trigonal Ni-Pt compound Ni₂Pt in P3̄m1 was studied in SOGGA11, where its theoretical band gap equals 0.00 eV.
Within r2SCAN+SOC, tetragonal rubidium cadmium fluoride Rb₂CdF₄ in I4/mmm is found to have a theoretical band gap of 4.55 eV.
tetragonal BiLaO₂Se in I4mm was studied in B3PW91, where its theoretical band gap equals 2.61 eV.
tetragonal Au-Pt-Zn compound AuPt₂Zn in I4̄m2 was studied in DFT-HSE06, where its theoretical band gap equals 0.00 eV.
monoclinic Rh-Pt-Zn compound RhPt₂Zn in C2/m was studied in DFT-HSE06, where its theoretical band gap equals 0.00 eV.
cubic Ba₂MgO₆Se in Fm3̄m was studied in DFT-HSE06, where its theoretical band gap equals 2.89 eV.
monoclinic ordered GeS₀.₅Te₁.₅ in Cm (on the lattice of Si2STe3) was studied in DFT-r2SCAN, where its theoretical band gap equals 0.15 eV.
tetragonal Cl₂FRb in P4/mmm was studied in DFT-HSE06, where its theoretical band gap equals 4.16 eV.
Within DFT-PBEsol, trigonal Cd₃Mn₃Se₄Te₂ in P3m1 (remark: not the ground state) is found to have a theoretical band gap of 0.00 eV.
Within DFT-HSE06, rhombohedral ordered Sc₀.₂₅Ga₀.₅Al₀.₂₅N in R3̄m (on the lattice of ScIn2AlN4) is found to have a theoretical band gap of 2.37 eV.
Mg2B in P-3m1 was studied in DFT-PBEsol, where its theoretical band gap equals 0.00 eV.
rhombohedral HfS₆Se₂Sn₃ in R3̄m was studied in DFT-HSE06, where its theoretical band gap equals 1.28 eV.
Within GW (G0W0@HSE06), Ca3SbBrCl2 in P4/mmm is found to have a theoretical band gap of 3.81 eV.
Within DFT-HSE06, alpha-rhombohedral boron is found to have a theoretical band gap of 2.10 eV. In experiments on B (phase not stated), the band gap is 1.5 eV (0 K).
Sc2OSeF2 in R-3m (on the lattice of Lu2OSeF2) was studied in RS-DDH+SOC, where its theoretical band gap equals 2.41 eV.
Within DFT (LDA), tetragonal AlAsIn₂P₂ in I4̄m2 (+0.8% biaxial strain in the (001) plane) is found to have a theoretical band gap of 0.96 eV.